DFT results

CeErRb2Se4 (space group #10) by r²SCAN+rVV10 -> electron DOS mass mde 1.5 m₀, 300 K effective density of conduction-band states NC 4.7e+19 cm^-3, energy distance to the next-lowest conduction band with the same spin orientation 0.00 eV, density of states effective mass of holes 27 m₀, Nv at 300 K 3.5e+21 cm^-3, energy separation to the next valence band of the same spin 1.49 eV
Cs2CdGeCl6 (space group Fm-3m) by r²SCAN+rVV10 -> electron DOS mass mde 0.80 m₀, 300 K effective density of conduction-band states NC 1.8e+19 cm^-3, gap to the next-higher conduction band 2.52 eV, hole mass 0.64 m₀, density of states effective mass of holes 2.2 m₀, Nv at 300 K 8e+19 cm^-3
BaFe2Nb4O14 (space group #2) by r²SCAN+U -> electron DOS mass mde 16 m₀, 300 K effective density of conduction-band states NC 1.7e+21 cm^-3, energy distance to the next-lowest conduction band with the same spin orientation 0.00 eV, hole mass 13 m₀, density of states effective mass of holes 11 m₀, Nv at 300 K 9.6e+20 cm^-3
InO4ScZn (space group #74) by r2SCAN -> electron DOS mass mde 0.31 m₀, 300 K effective density of conduction-band states NC 4.3e+18 cm^-3, gap to the next-higher conduction band 1.57 eV, hole mass 3.7 m₀, density of states effective mass of holes 8.9 m₀, Nv at 300 K 6.6e+20 cm^-3
K4MgW3O12 (space group P-1) by r2SCAN -> electron DOS mass mde 1.0 m₀, 300 K effective density of conduction-band states NC 2.5e+19 cm^-3, gap to the next-higher conduction band 0.08 eV, hole mass 42 m₀, density of states effective mass of holes 18 m₀, Nv at 300 K 2e+21 cm^-3
LiNSr2Te (space group #123) by r2SCAN -> electron DOS mass mde 0.26 m₀, 300 K effective density of conduction-band states NC 3.4e+18 cm^-3, gap to the next-higher conduction band 1.01 eV, hole mass 0.85 m₀, density of states effective mass of holes 3.6 m₀, Nv at 300 K 1.7e+20 cm^-3
FeF3 (space group Fd-3m) by r²SCAN+U -> electron DOS mass mde 38 m₀, 300 K effective density of conduction-band states NC 5.8e+21 cm^-3, energy distance to the next-lowest conduction band with the same spin orientation 0.00 eV, hole mass 3.6 m₀, density of states effective mass of holes 3.8 m₀, Nv at 300 K 1.9e+20 cm^-3
Cl6MgTiTl (space group #9) by r²SCAN+U+rVV10 -> electron DOS mass mde 4.6 m₀, 300 K effective density of conduction-band states NC 2.4e+20 cm^-3, energy distance to the next-lowest conduction band with the same spin orientation 0.00 eV, exchange splitting between the conduction band minima of the two spin channels 0.62 eV, hole mass 12 m₀, density of states effective mass of holes 7.0 m₀